Calculated properties

Calculations on an adsorbed Ti monomer on compressively strained Cu(110) (1.5%, biaxial) with r2SCAN+rVV10 yield a shortest distance to an Cu atom at the most stable adsorption site of 2.51 Å, a height h at the preferred adsorption site, above the top atom of the clean surface of 1.30 Å, a QTAIM (Bader) charge at the minimum-energy site of 1.05 e and a magnitude of the adatom's Hirshfeld magnetic moment (spin only) at the lowest-energy site of 1.62 μ_B.